DFT results

Ba2SrMgZn2Se6 [C2/m, no. 12] / HSE06 / calculated minimum direct band gap: 3.103 eV / hole effective mass (harmonic mean over directions): 0.581 m₀
TaRhPt2 [P4/mmm, no. 123] / HSE06 (remark: doubtful: it includes the strain energy of another functional's geometry) / E_f: -0.8 eV atom⁻¹
Ca3SnPb2Te6 [C2/m, no. 12] / PET-OMat-S (machine-learned potential) / average volume per atom: 34 Å3/atom
In3NAs2 [P3m1, no. 156], +2% biaxial strain in the (10-10) plane, other dimensions held / r2SCAN / lowest zone-centre optic mode frequency (negative when imaginary): 40.44 cm⁻¹
In2PSb [R3m] / MACE-MPA-0 (machine-learned potential) / lowest zone-centre optic mode frequency (negative when imaginary): 42.99 cm⁻¹
Zr4RhGa [I422, no. 97] / PET-OMat-S (machine-learned potential) / C44: 36.54 GPa / Poisson's ratio (Voigt–Reuss–Hill average): 0.384 / polycrystalline P-wave velocity: 4.453 km s⁻¹ / polycrystalline transverse sound velocity: 1.933 km s⁻¹ / Debye temperature derived from elastic moduli: 239.2 K
Rh2MnAl [P4/mmm] / HSE06 / lowest zone-centre optic mode frequency (negative when imaginary): 135.5 cm⁻¹
In2Ge2ScGaS6 [C2, no. 5] / HSE06 / calculated minimum direct band gap: 1.410 eV / hole effective mass (harmonic mean over directions): 0.464 m₀
Sc2SiTe [R-3m, no. 166], +2% biaxial strain in the (10-10) plane, other dimensions held / TPSS / DOS near EF (about ±0.2 eV): 0.193 states/eV per atom / mean Fermi velocity ⟨vF⟩: 5.288 10⁵ m/s
KSrSCl [R3m, no. 160] / LDA / average volume per atom: 28 Å3/atom
HfTiSi2C4 [P3m1, no. 156] / PBEsol / average electron effective mass: 0.55 m₀
Nb2PtPd3 [Pmm2, no. 25] / PBEsol / E_f: -0.5 eV atom⁻¹
CaPd2 [Imma, no. 74] / HSE06 / calculated VBM–CBM gap: 0.0 eV
TiNi4Ga [Cmmm, no. 65] / HSE06 / calculated VBM–CBM gap: 0.0 eV
GaAlInB2N5 [Cm, no. 8], -0.8% biaxial strain in the (001) plane / r2SCAN / static dielectric constant ε0: 15
PdIn [Pm-3m, no. 221], +2% biaxial strain in the (111) plane, other dimensions held / r2SCAN / lowest zone-centre optic mode frequency (negative when imaginary): 117.0 cm⁻¹
tungsten mononitride [Pnma, no. 62] / PBEsol / DOS near EF (about ±0.2 eV): 0.399 states/eV per atom / relative energy vs. the Cm polymorph: 128.1 meV per atom
Ba2Sb2O7 [Imma, no. 74] / HSE06 / calculated VBM–CBM gap: 2.9 eV
LaPdGaN [P4/nmm, no. 129] / BEEF-vdW / E_f: -0.9 eV atom⁻¹
Cu2TlAlS3Se [P1] / PBEsol0+SOC / calculated VBM–CBM gap: 1.9 eV
SrCu2In2 [I4/mmm, no. 139], on the lattice of SrIr2In2 / r2SCAN / average nearest-neighbor distance: 2.764 Å / average distance from the Cu site to its 5 nearest neighbors: 2.674 Å
InAlBi2 [I-42d], on the lattice of InGaBi2 / PET-MAD-S 1.6 (machine-learned potential) (remark: without LO-TO splitting) / maximum zone-center phonon frequency (no LO-TO splitting): 289 cm⁻¹
Rb2SrSnPbSe4 [Cm, no. 8] / vdW-DF3-opt1 / E_f: -1.1 eV atom⁻¹
CaAu2GaAl [I-4m2] / PBEsol+D3(BJ) / average volume per atom: 19 Å3/atom